| compound | space group | system | method | remark | result |
|---|---|---|---|---|---|
| cubic P3 Ti4 | I-43d, #220 | neutral nitrogen at an interstitial site, supercell size: 28 atoms | HSE06 | - | N(E) within ~0.4 eV of EF 0.455 states/eV per atom |
| alpha′-CoFe | - | scandium atom occupying a cobalt lattice site, 12.5% Sc doping | WC | - | N(E) within ~0.4 eV of EF 0.836 states/eV per atom; spin polarization near the Fermi level -55.65 %; total spin magnetic moment of the cell 31.84 Bohr magnetons; maximum local spin moment 2.557 Bohr magnetons |
| cubic In1 Pt1 Sr1 | P2_13, #198 | - | r2SCAN+SOC | - | N(E) within ~0.4 eV of EF 0.473 states/eV per atom |
| monoclinic Ru1 Si2 Ta2 | C2/m, #12 | niobium atom occupying a tantalum lattice site (10-fold site), 1 out of 12 | r2SCAN+rVV10 | - | N(E) within ~0.4 eV of EF 0.434 states/eV per atom |
| tetragonal Nb2 Te1 | P4/nmm, #129 | neutral niobium on the tellurium site, supercell size: 24 atoms | rVV10 | - | N(E) within ~0.4 eV of EF 0.736 states/eV per atom |
| tetragonal Ga1 Ge1 V4 | P4/mmm, #123 | tin atom occupying a germanium lattice site, 1 out of 4 | HSE06 | - | N(E) within ~0.4 eV of EF 0.410 states/eV per atom |
| tetragonal Ge2 Hf1 Ta2 Zr1 | I4mm, #107 | - | HSE06 | - | N(E) within ~0.4 eV of EF 0.353 states/eV per atom |
| trigonal In2 Ru1 Y6 | P31m, #157 | cadmium atom occupying an indium lattice site, 1 out of 6 | HISS | doubtful: this method may have relaxed the cell to another structure than the given one | N(E) within ~0.4 eV of EF 0.781 states/eV per atom |
| orthorhombic Al1 Sr6 Zn5 | Cmmm, #65 | - | optB88-vdW | - | N(E) within ~0.4 eV of EF 0.630 states/eV per atom |
| tetragonal Au3 Sb2 Sn1 | I4/mmm, #139 | - | PBEsol+D3(BJ) | - | N(E) within ~0.4 eV of EF 0.429 states/eV per atom |
| Y2Ni12P7 | P-6 | S substituting for P (3-fold site), 1 in 14 | r2SCAN+rVV10 | - | N(E) within ~0.4 eV of EF 0.531 states/eV per atom |
| trigonal Co6 Ge2 Sc3 U1 | P3m1, #156 | - | HSE06 | - | N(E) within ~0.4 eV of EF 0.524 states/eV per atom |